First-principles data

Task: estimate the DFT-PBEsol result for Cu2HgPbS2Se2 (Fmm2).
Answer: elastic Debye temperature θ_D 192.7 K

Q: What does vdW-DF-cx give for Ba4PBiO (I4mm)?
A: The elastic Debye temperature θ_D is 186.7 K.

Q: What does MACE-MPA-0 (machine-learned potential) give for ScCoNi2B2 (Cccm)?
A: The elastic Debye temperature θ_D is 657.8 K.

Q: What does DFT-PBEsol give for Na2Cu2TiTe4 (C2/m)?
A: The elastic Debye temperature θ_D is 179.2 K.

Task: estimate the DFT-PBEsol result for Cu2AuIn (P4/mmm).
Answer: elastic Debye temperature θ_D 235.3 K

Task: estimate the DFT-PBEsol result for wolframite-type ScNbO4 (P2/c).
Answer: elastic Debye temperature θ_D 543.1 K

Q: What does DFT-PBEsol give for CaPbTi2O6 (Pmm2)?
A: The elastic Debye temperature θ_D is 369.2 K.

Task: estimate the DFT-r2SCAN result for LaAsS2 (Cm).
Answer: elastic Debye temperature θ_D 193.8 K

Task: estimate the DFT-PBEsol result for HfZrCu (I4mm).
Answer: elastic Debye temperature θ_D 296.1 K

Q: What does DFT-PBEsol give for CuCdScS3 (Cm)?
A: The elastic Debye temperature θ_D is 220.2 K.

Q: What does DFT-PBEsol give for VPt2Ni2 (C2/m)?
A: The elastic Debye temperature θ_D is 376.9 K.

Task: estimate the DFT-PBEsol result for CaCoPtO6 (P312).
Answer: elastic Debye temperature θ_D 413.9 K

Task: estimate the DFT-PBEsol result for NbVB2 (Pmc21).
Answer: elastic Debye temperature θ_D 857.1 K

Task: estimate the DFT-PBEsol result for L10 VRh.
Answer: elastic Debye temperature θ_D 473.2 K

Q: What does DFT-PBEsol give for HfCo3Zn2 (P4/mmm)?
A: The elastic Debye temperature θ_D is 388.8 K.

Task: estimate the DFT-PBEsol result for MgNbGa2 (P4/mmm).
Answer: elastic Debye temperature θ_D 387.2 K

Q: What does DFT-PBEsol give for In3PAsSb (Imm2)?
A: The elastic Debye temperature θ_D is 232.1 K.

Task: estimate the HSE03 result for ordered BaS0.25Se0.75 (P4/mmm).
Answer: elastic Debye temperature θ_D 221.7 K

Q: What does DFT-r2SCAN give for Cu3TaS2Te2 (Cmm2)?
A: The elastic Debye temperature θ_D is 232.7 K.

Q: What does DFT-PBEsol give for Sr2GaBiO6 (C2/m)?
A: The elastic Debye temperature θ_D is 369.8 K.

Task: estimate the DFT-r2SCAN result for BSi2As (I-42d).
Answer: elastic Debye temperature θ_D 665.2 K

Task: estimate the DFT-HSE06 result for BeCd4SSe4 (R3m).
Answer: elastic Debye temperature θ_D 207.6 K

Q: What does DFT-PBEsol give for ZrRuNiMg (F-43m)?
A: The elastic Debye temperature θ_D is 386.6 K.

Task: estimate the DFT-PBEsol result for NaLiGa2S4 (I-4).
Answer: elastic Debye temperature θ_D 274.7 K